First-principles data

crystal; system; method; remark; result
bare TiN(100); "reaction Ir(acac)3 → IrC5H7O2* + C5H7O2* + C5H7O2* (in which further bonds part too; Ir(acac)3 = tris(acetylacetonato)iridium), 1.78 nm² cell"; RPBE//r2SCAN+rVV10; "not checked against measurements; other bonds change too"; reaction energy with the products still adsorbed and the surface annealed, referenced to the separated reactants -1.95 eV
amorphous Si₃N₄ with 4.3×10¹⁴ cm⁻² NH₂ and 4.3×10¹⁴ cm⁻² NH; "reaction N-H* + Ru(tmm)(CO)3 → N-Ru(CO)3(tmm·H)* (Ru(tmm)(CO)3 = tricarbonyl(trimethylenemethane)ruthenium) at a full inhibitor layer of 1,2-ethanedithiol (bound by ethanedithiol + NH2* → C2H5S2* + NH3; 3.4 per nm²), slab cell with a surface area of 1.16 nm²"; ωB97M-V//r2SCAN+rVV10; "not checked against measurements; its edge-sharing tetrahedra may be unusually reactive; one patch of a glass that a learned potential made; the reference layer relaxed to a lower form; the slab has a lower form"; energy of the adsorbed products relative to the separated reactants 1.21 eV
OH-terminated amorphous HfO₂ (6.7 OH nm⁻²); "reaction O-H* + HfCl4 → O-HfCl3* + HCl at a full inhibitor layer of phenylphosphonic acid (bound by PhPO3H2 + OH* → PC6H5O3* + H* + H2O; 3.3 per nm²), less one molecule per cell,, slab cell with a surface area of 1.19 nm²"; r2SCAN+rVV10; "not checked against measurements; one patch of a glass that a learned potential made"; overall reaction energy, separated reactants to separated products -0.65 eV
OH-terminated amorphous SiO₂ (4.1 OH nm⁻²); "reaction [C8H17O3P]H* + MoO2Cl2 → [C8H17O3P]MoO2Cl* + HCl at a full inhibitor layer of octylphosphonic acid (bound by OctPO3H2 + OH* → PC8H18O3* + H2O; 4.1 per nm²), slab cell with a surface area of 1.45 nm²"; ωB97M-V//r2SCAN+rVV10; "not checked against measurements; a chelated product may be lower; one patch of a glass that a learned potential made; the slab has a lower form"; energy of the adsorbed products relative to the separated reactants 0.00 eV